Calculated properties

LaCu2Sb2S2O4 (space group #139) was studied in r2SCAN, where its density of states within about 0.4 eV of the Fermi level equals 0.347 states/eV per atom. An oxygen-on-fluorine substitution (O_F) in KSnF3 (space group #148) (16.7% O) was studied in LDA, where its net spin moment of the cell equals 1 μB and its largest spin moment on one atom equals 0.388 μB. Within PBEsol, Zr3Pt4Si4 (space group #71) is found to have a volume of 16 Å³/atom. Neutral interstitial sodium (Na_i) in Na4UO5 (space group #87) (40-atom cell) was studied in r2SCAN, where its net spin moment of the cell equals 1 μB and its largest spin moment on one atom equals 0.288 μB. The (001) surface of marrite (AgPbAsS3) (7.3 Å film) was studied in HISS+SOC (remark: doubtful: it includes the strain energy of another functional's geometry), where its surface energy equals 0.2 J/m2. The (10-10) surface of MnAl6Si2 (space group #189) (17.7 Å film) was studied in r2SCAN, where its theoretical band gap equals 0.0 eV. LiYW2O8 (space group #13) was studied in N12, where its theoretical widest gap near the Fermi level equals 3.607 eV and its theoretical gap between filled and empty levels equals 3.607 eV. The (11-20) surface of ULa2O6 (space group P-3m1) (7.8 Å film) was studied in BLYP, where its electron affinity equals 3.0 eV. Ta2Nb2CrN5 (space group #107) was studied in r²SCAN+rVV10 (remark: not the ground state), where its net moment equals 0.3 μB/atom. TaMoN2 (space group #187) was studied in BEEF-vdW, where its theoretical band gap equals 0.0 eV. A sheet of SbSeCl (space group C2/m) (4 layers) was studied in PBEsol+D3(BJ), where its electron affinity equals 5.0 eV. The (010) surface of HfPtSi2 (space group #31) (5.7 Å film) was studied in MACE-MPA-0 (machine-learned potential), where its surface energy equals 1.5 J/m2. Au2HgSiSSe3 (space group #8) was studied in PBEsol, where its theoretical band gap equals 0.4 eV. Within r²SCAN+SOC, Ca2RhPdSn4 (space group #38) is found to have a density of states within about 0.4 eV of the Fermi level of 0.360 states/eV per atom. Within HSE06, the (100) surface of Sc3Se2S (space group #71) (7.5 Å film) is found to have a theoretical band gap of 0.0 eV. Mn2Pd6Ag (space group #12) was studied in r2SCAN (remark: not the ground state), where its lattice constant a equals 8.620 Å, its lattice constant b equals 4.005 Å, its lattice constant c equals 8.260 Å, its density equals 10.39 g/cm³, its mean distance to the nearest neighbour equals 2.727 Å and its β of the conventional cell equals 106.3 °. PdNb2Se6 (space group #12) was studied in r²SCAN+rVV10, where its density of states within about 0.4 eV of the Fermi level equals 0.189 states/eV per atom. Co2AgCu (space group #139) was studied in HSE06 (remark: doubtful: the cells may be in different spin or electronic states, so their differences needn't come from the stated change), where its net moment equals 1.0 μB/atom. Within LDA, D03 Fe3Ga (space group #225) is found to have a density of states within about 0.4 eV of the Fermi level of 1.060 states/eV per atom, a spin polarisation near the Fermi level of -28.53 % and a largest spin moment on one atom of 2.362 μB. When it is measured, the ordered moment is 1.5 μB (for Fe, 298 K, site A). Sc4Pt2CuZn (space group #166) was studied in PBEsol, where its density of states within about 0.2 eV of the Fermi level equals 0.624 states/eV per atom, its shear modulus (Hill average) equals 44.21 GPa, its Young's modulus (Hill average) equals 118.4 GPa, its elastic constant C11 equals 189.0 GPa, its elastic constant C12 equals 93.37 GPa and its elastic constant C13 equals 84.36 GPa. Within OFR2, a neutral titanium antisite on the aluminum site (Ti_Al) in Ti2ZnAl (space group #123) (32-atom cell, from the pure elements) (remark: doubtful: it includes the strain energy of another functional's geometry) is found to have a defect formation energy of 1.0 eV. Within r²SCAN+rVV10, Pb substituting for In (site 5 of 7) in In7P6Sb (space group Cm) (1 in 21) (remark: doubtful: it includes the strain energy of another functional's geometry) is found to have a substitution energy of 1.4 eV. Within HLE16, the (100) surface of CuNb2O6 (space group P-1) (14.6 Å film) (remark: not the ground state) is found to have a theoretical band gap of 0.3 eV. Experiment gives CuNb2O6 (phase not stated) a band gap of 1.9 eV (powder, p-type, solution combustion synthesis, calcined at 600 C). Within HSE06, the (11-20) surface of ZnTe (space group P6422) (5.0 Å film) is found to have an electron affinity of 3.5 eV. Experimentally, ZnTe (zincblende, F-43m) has an electron affinity of 3.53 eV (300 K).